Simulation summary

GGA-PBEsol gives a neutral Zn vacancy (site 1 of 3) in Ca2Zn4GeSi3 [P-4m2] (30-atom cell) a density of states within about 0.4 eV of the Fermi level of 0.245 states/eV per atom.
HSEsol predicts that orthorhombic Au4CuGa2 [Pbam, #55] has a density of states within about 0.4 eV of the Fermi level of 0.253 states/eV per atom.
r2SCAN+SOC gives a Pb_Bi center in tetragonal BaPd4BiP2 [P4/mmm, #123] (1 of 4 replaced) a density of states within about 0.4 eV of the Fermi level of 0.597 states/eV per atom.
r²SCAN gives ZrV3N4 [Pm-3m] a density of states within about 0.4 eV of the Fermi level of 0.833 states/eV per atom.
r²SCAN gives Sr2Pd6Cu3Ag [P-6m2] a density of states within about 0.4 eV of the Fermi level of 0.431 states/eV per atom and an energy of mixing from SrPd3Cu2 and SrPd3Ag2 in the P6/mmm structure of 11.46 meV/atom.
AM05 predicts that a neutral Pt vacancy (site 2 of 2) in Ti2MnPt2CuAl2 [P-4m2] (32-atom cell) has a density of states within about 0.4 eV of the Fermi level of 0.547 states/eV per atom.
DFT-LDA predicts that Cu substituting for Zn in Ba3Au2Zn2P4 [P-3m1] (1 in 8) has a density of states within about 0.4 eV of the Fermi level of 0.139 states/eV per atom.
r²SCAN predicts that a Cd_Al center in rhombohedral MgLaPt4Al2 [R-3m, #166] (1 of 8 replaced) has a density of states within about 0.4 eV of the Fermi level of 0.368 states/eV per atom.
MS1 gives a neutral V_Ag center in orthorhombic Y5Pd2Ag [Fmmm, #69] (32-atom simulation cell) a density of states within about 0.4 eV of the Fermi level of 1.030 states/eV per atom.
GGA-PBEsol gives a Cd_Pd center (site 2 of 2) in tetragonal TiPd3 [I4/mmm, #139] (1 of 24 replaced) a density of states within about 0.4 eV of the Fermi level of 0.554 states/eV per atom.
HSE gives a Ga_Si center in trigonal Al5Si [P31m, #157] (1 of 12 replaced) a density of states within about 0.4 eV of the Fermi level of 0.385 states/eV per atom.
r²SCAN gives a neutral V_N center (next to 3 Nb and 2 Ta) in trigonal TaNbN2 [P321, #150] (36-atom simulation cell) a density of states within about 0.4 eV of the Fermi level of 0.204 states/eV per atom.
rev-vdW-DF2 predicts that La2Ni4InGa3 [P-4m2] has a density of states within about 0.4 eV of the Fermi level of 0.759 states/eV per atom.
HSE predicts that a Be_Si center in epsilon-FeSi-type NiSi (1 of 16 replaced) has a density of states within about 0.4 eV of the Fermi level of 0.213 states/eV per atom.
r²SCAN predicts that AgIn4SbSe8 [R3m] has a density of states within about 0.4 eV of the Fermi level of 0.133 states/eV per atom.
r2SCAN+SOC gives an As_O center in a sheet of OsTlOCl4 (1 of 4 replaced) a density of states within about 0.4 eV of the Fermi level of 0.404 states/eV per atom.
TM predicts that W2GeSi3 [P21/m] has a density of states within about 0.4 eV of the Fermi level of 0.146 states/eV per atom.
r2SCAN+rVV10 predicts that Al substituting for Ge in Zr3Fe3NiGe2 [P31m] (1 in 6) has a density of states within about 0.4 eV of the Fermi level of 0.659 states/eV per atom, a spin polarisation near the Fermi level of -26.30 %, a net spin moment of the cell of 21.68 μB and a largest spin moment on one atom of 2.851 μB.
r²SCAN gives Li substituting for Cu in SrNiCuGa [R3m] (1 in 8) a density of states within about 0.4 eV of the Fermi level of 0.537 states/eV per atom.
MS0 gives a Ga_Sn center in cubic TaFe2Sn [Fm-3m, #225] (1 of 8 replaced) (remark: not the ground state) a density of states within about 0.4 eV of the Fermi level of 0.847 states/eV per atom, a spin polarisation near the Fermi level of -24.13 %, a net spin moment of the cell of 19.84 μB and a largest spin moment on one atom of 1.627 μB.
GGA-PBEsol predicts that a neutral Nb_Ti center (site 1 of 3) in tetragonal Ti3Ta2NbRu6 [P4mm, #99] (24-atom simulation cell) has a density of states within about 0.4 eV of the Fermi level of 1.081 states/eV per atom.
r2SCAN+D3(BJ) predicts that In substituting for Ti (3-fold site) in Ti2Mo2S7Te [P3m1] (1 in 8) has a density of states within about 0.4 eV of the Fermi level of 0.273 states/eV per atom, a spin polarisation near the Fermi level of 5.12 %, a net spin moment of the cell of 1.403 μB and a largest spin moment on one atom of 0.293 μB.
GGA-PBEsol predicts that tetragonal Rh2CoAl4 [P4/mmm, #123] has a density of states within about 0.4 eV of the Fermi level of 0.464 states/eV per atom.
HSE gives TiCoAl [P63/mmc] a density of states within about 0.4 eV of the Fermi level of 0.193 states/eV per atom.
HSE gives a neutral Ni_Hf center in tetragonal Hf2PdNi3Al2 [P-4m2, #115] (32-atom simulation cell) a density of states within about 0.4 eV of the Fermi level of 0.453 states/eV per atom.
r2SCAN+D3(BJ) gives an As_N center (site 1 of 3) in orthorhombic Hf2Zr4CN5 [Pmmm, #47] (1 of 20 replaced) a density of states within about 0.4 eV of the Fermi level of 0.302 states/eV per atom.
r2SCAN-L predicts that Hf4Mn [I4/m] has a density of states within about 0.4 eV of the Fermi level of 0.985 states/eV per atom.
r2SCAN+SOC gives Sn3Ge4 [C2/m] a density of states within about 0.4 eV of the Fermi level of 0.048 states/eV per atom.
optB88-vdW gives tetragonal V3Mo2Ru [P4/mmm, #123] a density of states within about 0.4 eV of the Fermi level of 0.723 states/eV per atom.
vdW-DF3-opt1 gives a neutral Ba vacancy (12-fold site) in Ba6RhSb2 [P31m] (27-atom cell) a density of states within about 0.4 eV of the Fermi level of 0.768 states/eV per atom.
HISS gives trigonal Mg3Y3Rh2Zn [P31m, #157] a density of states within about 0.4 eV of the Fermi level of 0.515 states/eV per atom.
GAM predicts that orthorhombic CaPdAg [Imma, #74] has a density of states within about 0.4 eV of the Fermi level of 0.379 states/eV per atom.